DFT results

θ-CuAl2 / LDA / calculated band gap: 0.00 eV; vs measured: band gap = 0 eV (CuAl2 type, a metal, no gap)
(001)-oriented CmAs surface (Fm-3m), 8.7 Å thick / LDA / calculated band gap: 0.00 eV
(010)-oriented Y6P5As surface (C2/m), 17.9 Å thick / HSEsol / calculated band gap: 0.00 eV
Pt5Rh4, film with its surfaces parallel to the (110) planes, ≈12-Å-thick layer, film plane {100} in the underlying cubic frame, outermost Pt exchanged for Ni / HSE06 / calculated band gap: 0.00 eV